Q: What does GFN1-xTB (tight binding) give for O₅Ti₄ in I4/m (under biaxial strain of -1% in the (100) plane)?
A: The calculated band gap Eg is 0.00 eV.

Task: estimate the r2SCAN result for MnFeCo2Ni6 in P21/m.
Answer: magnetic moment 1.46 Bohr magnetons per atom

Q: What does PBEsol give for InN₂Zn₇ in P4/mmm?
A: The ρ_calc is 7.053 g/cm³, the mean nearest-neighbour distance is 2.247 Å, the length of lattice vector a is 3.769 Å, the lattice parameter c is 9.950 Å and the mean first-shell distance at the Zn site is 2.457 Å.

Q: What does HSE06 give for Fe₂GaLa in P6₃/mmc (remark: doubtful: it includes the strain energy of another functional's geometry)?
A: The formation enthalpy is 0.11 eV per atom.

Q: What does HSE06 give for BaBiCs in P4/nmm (3 GPa)?
A: The incompressibility is 22 GPa.

Task: estimate the TASK result for FHLa₂Te₂ in P6̄m2.
Answer: mh* (harmonic average over directions) 0.674 mₑ

Q: What does PBEsol give for Co₃Fe₄Ni in I4/mmm?
A: The magnetic moment is 2.09 Bohr magnetons per atom.

Task: estimate the PBEsol result for BrClGa₂O₆ in R3m.
Answer: formation enthalpy -0.18 eV per atom

Task: estimate the PBEsol result for Pt3Co2 in Cmmm.
Answer: calculated band gap Eg 0.00 eV

Task: estimate the PBEsol result for SrEuGa8 in C2/m.
Answer: length of lattice vector a 11.39 Å, b lattice parameter 4.393 Å, lattice parameter c 8.672 Å, ρ_calc 6.596 g/cm³, mean nearest-neighbour distance 2.679 Å and β (conventional cell) 112.3 degrees

Task: estimate the SevenNet-0 (machine-learned potential) result for Co₃NiSi₄Zr₄ in I4̄2m (under biaxial strain of +0.5% in the (001) plane).
Answer: average volume per atom 16.6 Å³ per atom

Task: estimate the HISS result for As₅BiS₂Te₇ in Cm (remark: doubtful).
Answer: calculated Eg (direct) 0.827 eV

Q: What does r²SCAN+D3(BJ) give for PtSe₂Te₂Ti in P3m1 (uniaxially strained by +1.5% along [11̄00])?
A: The length of lattice vector a is 3.819 Å, the lattice parameter c is 11.80 Å, the ρ_calc is 7.374 g/cm³, the mean nearest-neighbour distance is 2.609 Å, the minimum first-shell coordination distance d_min of Ti is 2.561 Å and the largest Ti–ligand distance in the first coordination shell is 2.810 Å.

Task: estimate the HSE06 result for Co₃Sc₄ in R3̄m.
Answer: C33 129.3 GPa, C44 63.15 GPa, VRH Poisson's ratio 0.317, longitudinal sound velocity vl (polycrystalline) 5.605 km s⁻¹, shear sound speed (polycrystalline) 2.899 km s⁻¹ and elastic-constant Debye temperature TD 378.1 K

Q: What does r2SCAN give for Ni₃O₄ in Cmmm (under biaxial strain of +1.5% in the (001) plane)?
A: The length of lattice vector a is 5.918 Å, the b lattice parameter is 8.008 Å, the lattice parameter c is 2.823 Å, the ρ_calc is 5.959 g/cm³, the mean nearest-neighbour distance is 1.921 Å and the minimum first-shell coordination distance d_min of O is 1.879 Å.

Task: estimate the HSE06 result for LiNaO₂Zn in P3m1 (uniaxially strained by -1.2% along [0001]).
Answer: calculated Eg (direct) 3.404 eV, mh* (harmonic average over directions) 1.200 mₑ, E(ε) − E(0) 0.629 meV per atom and applied uniaxial stress (σ > 0 for tension) -1.420 GPa